Computed values

| Formula | Space group | Case | Functional | Remark | Principal ¹⁷⁷Hf hyperfine value (smallest in size) [MHz] | Principal ¹⁷⁷Hf hyperfine value (middle in size) [MHz] | Principal ¹⁷⁷Hf hyperfine value (largest in size) [MHz] |
|---|---|---|---|---|---|---|---|
| HfO2 | Pca21 | N on O's site next to a vacancy of O, charge 0, spin 1/2, on the O site with 3 Hf at a mean 2.10 Å and the O site with 4 Hf at a mean 2.18 Å, about C1 symmetry, nucleus: Hf with 6 O at 2.06 to 2.26 Å and 1 N at 2.14 Å, 6.39 Å from the atom with the most spin | HSE06 | hardly checked against measurements for such a metal; the electron may be partly the host's own; the orbital term is left out, and may be large; the isotropic part lacks core polarization | 25.2 | 25.8 | 28.1 |